Q: What does DFT (r2SCAN) give for the (20-3) surface of InGa15Ge8S8 [C2]?
A: The surface energy is 0.71 J/m2.

Q: What does r2SCAN+rVV10 give for the (110) surface of Cd4SiSe6 [Cc]?
A: The surface energy is 0.51 J/m2.